Relaxed structures from a DFT study of these cases:
- Cu in place of one Ru atom in the top plane of the Ru(10-11) surface
- Cu in place of one Ru atom 0.3 Å below the Ru(10-11) surface
- Cu in place of one Ru atom 2.3 Å below the Ru(10-11) surface
- Cu in place of one Ru atom 4.4 Å below the Ru(10-11) surface

They can include metastable forms, forms that only their symmetry keeps from distorting, and reference structures, such as a clean host or a free molecule. Many lattices were held, and may come from another functional. Learned potentials proposed many of the starting structures, and made any amorphous part.

A slab (1 Cu and 59 Ru atoms), relaxed in rev-vdW-DF2 with the first 20 atoms held:
60
Lattice="8.3445 0 0 -2.6488 7.9129 0 0 0 24.1" pbc="T T F"
Ru 7.756 1.501 5.5
Ru 5.557 3.083 5.5
Ru 3.358 4.666 5.5
Ru 1.16 6.248 5.5
Ru -1.039 7.831 5.5
Ru 4.023 0.952 5.843
Ru 1.825 2.535 5.843
Ru -0.374 4.117 5.843
Ru 5.772 5.7 5.843
Ru 3.573 7.283 5.843
Ru 5.997 1.376 7.556
Ru 3.798 2.958 7.556
Ru 1.6 4.541 7.556
Ru -0.599 6.123 7.556
Ru 5.547 7.706 7.556
Ru 2.264 0.827 7.899
Ru 0.066 2.41 7.899
Ru 6.212 3.992 7.899
Ru 4.013 5.575 7.899
Ru 1.814 7.158 7.899
Ru 4.24 1.251 9.62
Ru 2.038 2.832 9.615
Ru -0.16 4.418 9.62
Ru 5.987 5.997 9.617
Ru 3.786 7.581 9.617
Ru 0.508 0.706 9.963
Ru 6.651 2.287 9.961
Ru 4.451 3.867 9.958
Ru 2.254 5.449 9.958
Ru 0.057 7.033 9.961
Ru 2.478 1.12 11.661
Ru 0.275 2.705 11.661
Ru 6.429 4.295 11.667
Ru 4.226 5.872 11.665
Ru 2.032 7.46 11.667
Ru 7.095 0.58 12.014
Ru 4.882 2.162 12.024
Ru 2.694 3.743 12.019
Ru 0.5 5.316 12.024
Ru -1.703 6.912 12.014
Ru 0.704 0.978 13.736
Ru 6.87 2.573 13.754
Ru 4.667 4.164 13.76
Ru 2.467 5.748 13.76
Ru 0.259 7.332 13.754
Ru 5.326 0.442 14.09
Ru 3.133 2.027 14.058
Ru 0.927 3.614 14.058
Ru -1.272 5.191 14.089
Ru 4.874 6.771 14.081
Ru 7.344 0.898 15.741
Ru 5.097 2.468 15.737
Ru 0.721 5.617 15.737
Ru -1.48 7.25 15.741
Ru 2.942 4.087 15.755
Ru 3.569 0.312 16.033
Ru -0.838 3.484 16.033
Ru 5.338 5.061 16.025
Ru 3.103 6.669 16.025
Cu 1.407 1.955 16.107

A slab (1 Cu and 59 Ru atoms), relaxed in rev-vdW-DF2 with the first 20 atoms held:
60
Lattice="8.3445 0 0 -2.6488 7.9129 0 0 0 24.1" pbc="T T F"
Ru 7.756 1.501 5.5
Ru 5.557 3.083 5.5
Ru 3.358 4.666 5.5
Ru 1.16 6.248 5.5
Ru -1.039 7.831 5.5
Ru 4.023 0.952 5.843
Ru 1.825 2.535 5.843
Ru -0.374 4.117 5.843
Ru 5.772 5.7 5.843
Ru 3.573 7.283 5.843
Ru 5.997 1.376 7.556
Ru 3.798 2.958 7.556
Ru 1.6 4.541 7.556
Ru -0.599 6.123 7.556
Ru 5.547 7.706 7.556
Ru 2.264 0.827 7.899
Ru 0.066 2.41 7.899
Ru 6.212 3.992 7.899
Ru 4.013 5.575 7.899
Ru 1.814 7.158 7.899
Ru 4.238 1.251 9.619
Ru 2.041 2.835 9.626
Ru -0.159 4.416 9.619
Ru 5.988 5.996 9.613
Ru 3.785 7.582 9.613
Ru 0.508 0.706 9.96
Ru 6.65 2.288 9.962
Ru 4.451 3.864 9.958
Ru 2.252 5.447 9.958
Ru 0.059 7.033 9.962
Ru 2.48 1.127 11.662
Ru 0.281 2.71 11.662
Ru 6.413 4.286 11.68
Ru 4.23 5.877 11.658
Ru 2.028 7.442 11.68
Ru 7.094 0.583 12.01
Ru 4.893 2.153 12.017
Ru 2.698 3.749 12.017
Ru 0.489 5.324 12.017
Ru -1.699 6.912 12.01
Ru 4.66 4.173 13.73
Ru 2.478 5.744 13.73
Ru 0.718 0.997 13.754
Ru 6.862 2.58 13.762
Ru 0.269 7.326 13.762
Ru 5.327 0.446 14.087
Ru 3.109 2.019 14.08
Ru 0.928 3.589 14.079
Ru -1.268 5.194 14.087
Ru 4.877 6.775 14.054
Ru 7.307 0.901 15.742
Ru 5.127 2.501 15.739
Ru 0.744 5.655 15.739
Ru -1.465 7.216 15.742
Cu 2.9 4.028 15.808
Ru 3.574 0.325 16.032
Ru 1.351 1.878 16.02
Ru -0.826 3.493 16.032
Ru 5.274 5.109 16.031
Ru 3.17 6.624 16.031

A slab (1 Cu and 59 Ru atoms), relaxed in rev-vdW-DF2 with the first 20 atoms held:
60
Lattice="8.3445 0 0 -2.6488 7.9129 0 0 0 24.1" pbc="T T F"
Ru 7.756 1.501 5.5
Ru 5.557 3.083 5.5
Ru 3.358 4.666 5.5
Ru 1.16 6.248 5.5
Ru -1.039 7.831 5.5
Ru 4.023 0.952 5.843
Ru 1.825 2.535 5.843
Ru -0.374 4.117 5.843
Ru 5.772 5.7 5.843
Ru 3.573 7.283 5.843
Ru 5.997 1.376 7.556
Ru 3.798 2.958 7.556
Ru 1.6 4.541 7.556
Ru -0.599 6.123 7.556
Ru 5.547 7.706 7.556
Ru 2.264 0.827 7.899
Ru 0.066 2.41 7.899
Ru 6.212 3.992 7.899
Ru 4.013 5.575 7.899
Ru 1.814 7.158 7.899
Ru 4.227 1.25 9.629
Ru 2.043 2.838 9.619
Ru -0.157 4.405 9.629
Ru 5.986 5.999 9.612
Ru 3.788 7.58 9.612
Ru 0.508 0.706 9.961
Ru 6.647 2.286 9.96
Ru 4.454 3.869 9.961
Ru 2.255 5.451 9.961
Ru 0.058 7.029 9.96
Ru 2.486 1.122 11.663
Ru 0.275 2.714 11.664
Ru 6.428 4.29 11.663
Ru 4.228 5.873 11.668
Ru 2.029 7.457 11.663
Ru 7.086 0.56 11.997
Ru 4.9 2.165 12.012
Ru 2.693 3.741 12.023
Ru 0.498 5.333 12.012
Ru -1.717 6.897 11.997
Cu 0.715 0.992 13.689
Ru 6.851 2.58 13.747
Ru 0.273 7.316 13.748
Ru 4.679 4.155 13.761
Ru 2.456 5.755 13.761
Ru 5.34 0.444 14.073
Ru 3.122 2.033 14.102
Ru 0.937 3.605 14.102
Ru -1.273 5.204 14.073
Ru 4.866 6.76 14.06
Ru 7.349 0.906 15.725
Ru 5.112 2.465 15.744
Ru 0.715 5.63 15.745
Ru -1.473 7.256 15.725
Ru 2.919 4.054 15.757
Ru 3.574 0.302 16.02
Ru 1.378 1.915 16.032
Ru -0.848 3.485 16.02
Ru 5.329 5.081 16.038
Ru 3.127 6.666 16.038

A slab (1 Cu and 59 Ru atoms), relaxed in rev-vdW-DF2 with the first 20 atoms held:
60
Lattice="8.3445 0 0 -2.6488 7.9129 0 0 0 24.1" pbc="T T F"
Ru 7.756 1.501 5.5
Ru 5.557 3.083 5.5
Ru 3.358 4.666 5.5
Ru 1.16 6.248 5.5
Ru -1.039 7.831 5.5
Ru 4.023 0.952 5.843
Ru 1.825 2.535 5.843
Ru -0.374 4.117 5.843
Ru 5.772 5.7 5.843
Ru 3.573 7.283 5.843
Ru 5.997 1.376 7.556
Ru 3.798 2.958 7.556
Ru 1.6 4.541 7.556
Ru -0.599 6.123 7.556
Ru 5.547 7.706 7.556
Ru 2.264 0.827 7.899
Ru 0.066 2.41 7.899
Ru 6.212 3.992 7.899
Ru 4.013 5.575 7.899
Ru 1.814 7.158 7.899
Ru 4.237 1.252 9.611
Ru 2.041 2.834 9.606
Ru -0.16 4.417 9.606
Ru 5.989 5.998 9.611
Ru 3.791 7.584 9.617
Ru 0.49 0.693 9.955
Ru 6.647 2.266 9.955
Ru 4.457 3.874 9.956
Ru 2.253 5.448 9.964
Ru 0.06 7.038 9.957
Ru 2.486 1.122 11.661
Cu 0.282 2.71 11.666
Ru 6.42 4.296 11.661
Ru 4.242 5.859 11.662
Ru 2.011 7.465 11.662
Ru 7.081 0.563 11.991
Ru 4.9 2.164 12.006
Ru 2.698 3.757 12.018
Ru 0.507 5.333 12.019
Ru -1.702 6.915 12.006
Ru 2.465 5.743 13.74
Ru 0.722 0.995 13.754
Ru 6.861 2.583 13.753
Ru 4.67 4.161 13.752
Ru 0.265 7.332 13.752
Ru 5.326 0.439 14.072
Ru 3.121 2.024 14.068
Ru 0.95 3.637 14.085
Ru -1.271 5.184 14.068
Ru 4.872 6.772 14.073
Ru 7.319 0.894 15.725
Ru 5.141 2.482 15.717
Ru 2.925 4.065 15.744
Ru 0.727 5.646 15.743
Ru -1.477 7.244 15.718
Ru 3.571 0.331 16.02
Ru 1.369 1.909 16.028
Ru -0.822 3.486 16.026
Ru 5.327 5.073 16.021
Ru 3.116 6.649 16.025
